amorphous SiO2 with 4.1 OH per 100 Å² of surface, reaction O-H* + HfI4 → O-HfI3* + HI at a full inhibitor layer of acetic acid (bound by AcOH + OH* → C2H3O2* + H2O; 3.4 per nm²), less one molecule per cell,, 1.45 nm² cell, gas at 10 Pa; transition-state theory on rev-vdW-DF2//r²SCAN+rVV10 (remark: not checked against measurements; an unconfirmed saddle; one patch of a glass that a learned potential made; the slab has a lower form; with estimated vibrations); Arrhenius activation energy of the reaction from the adsorbed state (250 °C) 0.48 eV; log10 of the rate constant of the reaction from the adsorbed state in s⁻¹ (250 °C) 8.5; log10 of the reverse rate constant in s⁻¹ (250 °C) 9.0; log10 of the reaction probability per collision (250 °C) 0.0